DFT (r2SCAN) gives Sr₂Mn₂CmO₇ (space group I4/mmm) a largest atomic moment of 6.64 μB, a magnetisation of 0.00 T, a size of the spin polarisation at Fermi level of 100 % and a lead of parallel spins over the best other order of -7 meV per magnetic atom.
DFT (r2SCAN) gives Li4Mn5O9 (space group P1) a calculated band gap of 0.00 eV.